Computed values

Q: What does r²SCAN+rVV10 with PBEsol's Born charges and ε∞ give for perovskite-type LaScO3 (single-domain P21/m film, (001) orientation, biaxial strain of +3%, a ≤ b in pseudocubic notation, fixed cell at 0 K) (remark: not checked against measurements)?
A: The average static dielectric constant is 36.7, the out-of-plane static dielectric constant is 28.1, the total (electronic + ionic) dielectric constant along a is 40.9, the zero-frequency dielectric constant for E ∥ b is 41.2 and the total (ionic + electronic) dielectric constant in the c direction is 28.1.

Q: What does LDA give for titanium-doped tetragonal-phase HfO2 (P42/nmc), doping level 6.25% of cation sites (in-plane lattice fixed to the polar phase's (111) plane at +3% biaxial strain, most stable orientation of this phase, one Hf30Ti2O64 special quasirandom structure) (remark: the same calculation in r2SCAN+rVV10 missed its lab check; the tetragonal cell is distorted, and is tetragonal only on average)?
A: The tr(ε^S)/3 (static, relative) is 49.7, the static ε^S33 in the film frame, fourfold axis at ~55° to the film normal is 26.5, the minimum principal static dielectric constant (clamped, constant strain) is 19.8, the intermediate principal clamped static permittivity ε^S is 33.8 and the maximum principal static dielectric constant, strain-clamped is 95.6.

Task: estimate the r²SCAN result for polar orthorhombic (Pca21) Hf0.5Zr0.5O2 with In on 12.5% of the cation sites and compensating vacancies on 3.12% of the O sites (stress-free, one quasi-random Hf14Zr14In4O62 cell).
Answer: tr(ε^S)/3 (static, relative) 26.4, static dielectric constant along the long a axis at fixed strain 20.0, static relative permittivity εr along the b axis at constant strain 25.8 and static relative permittivity εr along the polar c-axis at constant strain 33.5

Task: estimate the LDA result for the tetragonal (P42/nmc) phase of HfO2 doped with Y on 6.25% of cation sites, with 1.56% of the O sites vacant for charge compensation (in-plane lattice fixed to the polar phase's (111) plane at +1% biaxial strain, most stable orientation of this phase, one Hf30Y2O63 special quasirandom structure) (remark: the same calculation in r2SCAN+rVV10 missed its lab check; the tetragonal cell is distorted, and is tetragonal only on average).
Answer: tr(ε^S)/3 (static, relative) 41.5, static ε^S33 in the film frame, fourfold axis at ~55° to the film normal 29.7, minimum principal static dielectric constant (clamped, constant strain) 20.0, intermediate principal clamped static permittivity ε^S 36.4 and maximum principal static dielectric constant, strain-clamped 68.2

Q: What does LDA give for monoclinic (P21/c) ZrO2 with Lu on 6.25% of the cation sites and compensating vacancies on 1.56% of the O sites (clamped to the polar phase's (001) plane at 0% biaxial strain, in its own lowest orientation, one quasi-random Zr30Lu2O63 cell) (remark: not checked against measurements)?
A: The tr(ε^S)/3 (static, relative) is 19.0, the out-of-plane static permittivity at fixed strain, long axis along the film normal and twofold axis in plane is 15.9, the mean optical dielectric constant is 5.24, the minimum principal static dielectric constant (clamped, constant strain) is 15.7, the intermediate principal clamped static permittivity ε^S is 20.1 and the maximum principal static dielectric constant, strain-clamped is 21.1.

Q: What does PBEsol give for the P21/c monoclinic phase of HfO2 with Ce dopants occupying 6.25% of cation sites (in-plane lattice fixed to the polar phase's (001) plane at +3% biaxial strain, most stable orientation of this phase, one Hf30Ce2O64 special quasirandom structure) (remark: not checked against measurements)?
A: The tr(ε^S)/3 (static, relative) is 19.6, the εr,⊥ (static, clamped), long axis and twofold axis in the film's plane is 21.7, the mean optical dielectric constant is 5.09, the minimum principal static dielectric constant (clamped, constant strain) is 16.8, the intermediate principal clamped static permittivity ε^S is 20.2 and the maximum principal static dielectric constant, strain-clamped is 21.8.

Task: estimate the r²SCAN result for tetragonal (P42/nmc) ZrO2 with Ba on 3.12% of the cation sites and compensating vacancies on 1.56% of the O sites (clamped to the polar phase's (111) plane at -3% biaxial strain, in its own lowest orientation, one quasi-random Zr31BaO63 cell) (remark: the same calculation in r2SCAN+rVV10 missed its lab check; the tetragonal cell is distorted, and is tetragonal only on average).
Answer: tr(ε^S)/3 (static, relative) 36.4, static ε^S33 in the film frame, fourfold axis at ~55° to the film normal 47.3, minimum principal static dielectric constant (clamped, constant strain) 18.3, intermediate principal clamped static permittivity ε^S 32.9 and maximum principal static dielectric constant, strain-clamped 58.2

Q: What does r²SCAN give for tetragonal P42/nmc HfO2 containing 6.25 Sr atoms per 100 cation sites and 3.12 compensating vacancies per 100 O sites (dopants successively filling adjacent cation sheets normal to the polar phase's [010] direction) (Hf30Sr2O62 cell at its equilibrium lattice parameters) (remark: the same calculation in r2SCAN+rVV10 missed its lab check; the tetragonal cell is distorted, and is tetragonal only on average)?
A: The tr(ε^S)/3 (static, relative) is 30.2, the minimum principal static dielectric constant (clamped, constant strain) is 24.8, the intermediate principal clamped static permittivity ε^S is 26.9 and the maximum principal static dielectric constant, strain-clamped is 39.0.

Q: What does LDA give for TiO2 (rutile) ((100) film at -1% biaxial strain, space group Pnnm, the ideal rutile cell's axes, single domain at 0 K and fixed strain) (remark: the same calculation in r2SCAN+rVV10 missed its lab check; undoped rutile TiO2 comes out much too soft)?
A: The average static dielectric constant is 186, the out-of-plane static dielectric constant is 185, the total (electronic + ionic) dielectric constant along a is 185, the zero-frequency dielectric constant for E ∥ b is 140 and the total (ionic + electronic) dielectric constant in the c direction is 231.

Task: estimate the r²SCAN+rVV10 result for Sr-substituted m-phase HfO2 (P21/c) with a Sr cation fraction of 6.25% and a compensating O-vacancy fraction of 3.12% (zero external stress, random alloy modelled by one Hf30Sr2O62 SQS).
Answer: tr(ε^S)/3 (static, relative) 17.6, minimum principal static dielectric constant (clamped, constant strain) 15.0, intermediate principal clamped static permittivity ε^S 18.5 and maximum principal static dielectric constant, strain-clamped 19.3

Q: What does PBEsol give for Hf0.5Zr0.5O2 in space group Pca2₁ (No. 29) ((101) film, -3% epitaxial strain, one Hf16Zr16O64 SQS supercell) (remark: not checked against measurements)?
A: The tr(ε^S)/3 (static, relative) is 22.9, the static relative permittivity εr along the film normal at constant strain is 24.5, the mean optical dielectric constant is 5.35, the static dielectric constant along the long a axis at fixed strain is 20.6, the static relative permittivity εr along the b axis at constant strain is 23.1 and the static relative permittivity εr along the polar c-axis at constant strain is 24.9.

Task: estimate the LDA result for P21/c-phase ZrO2 doped with tin (3.12% of cations) and containing uncompensated oxygen vacancies (3.12% of oxygen sites) (zero external stress, random alloy modelled by one Zr31SnO62 SQS) (remark: not checked against measurements).
Answer: tr(ε^S)/3 (static, relative) 19.8, mean optical dielectric constant 5.59, minimum principal static dielectric constant (clamped, constant strain) 16.5, intermediate principal clamped static permittivity ε^S 20.8 and maximum principal static dielectric constant, strain-clamped 22.0

Task: estimate the LDA result for the polar Pca2₁ phase of ZrO2 with 12.5 cat.% Y and 12.5 cat.% Ta (zero external stress, random alloy modelled by one Zr24Y4Ta4O64 SQS).
Answer: tr(ε^S)/3 (static, relative) 25.2, static dielectric constant along the long a axis at fixed strain 21.8, static relative permittivity εr along the b axis at constant strain 27.7 and static relative permittivity εr along the polar c-axis at constant strain 26.2

Task: estimate the HSE06 result for tetragonal (P42/nmc) ZrO2 with La on 6.25% of the cation sites and Mo on 3.12% of the cation sites (stress-free, one quasi-random Zr29La2MoO64 cell) (remark: the same calculation in r2SCAN+rVV10 missed its lab check).
Answer: tr(ε^S)/3 (static, relative) 42.9, minimum principal static dielectric constant (clamped, constant strain) 23.4, intermediate principal clamped static permittivity ε^S 49.3 and maximum principal static dielectric constant, strain-clamped 56.1

Q: What does HSE06 give for Hf0.5Zr0.5O2:Ta,N (P21/c monoclinic) with 3.12% cation-site Ta and 1.56% anion-site N (zero external stress, random alloy modelled by one Zr16Hf15TaO63N SQS)?
A: The tr(ε^S)/3 (static, relative) is 18.3, the minimum principal static dielectric constant (clamped, constant strain) is 15.5, the intermediate principal clamped static permittivity ε^S is 18.8 and the maximum principal static dielectric constant, strain-clamped is 20.5.

Task: estimate the PBEsol result for the tetragonal (P42/nmc) phase of Hf0.5Zr0.5O2 doped with Ca on 9.38% of cation sites, with 4.69% of the O sites vacant for charge compensation (zero external stress, random alloy modelled by one Zr15Hf14Ca3O61 SQS) (remark: the same calculation in r2SCAN+rVV10 missed its lab check; the tetragonal cell is distorted, and is tetragonal only on average; nearer to cubic than to tetragonal).
Answer: tr(ε^S)/3 (static, relative) 26.7, minimum principal static dielectric constant (clamped, constant strain) 23.4, intermediate principal clamped static permittivity ε^S 27.5 and maximum principal static dielectric constant, strain-clamped 29.2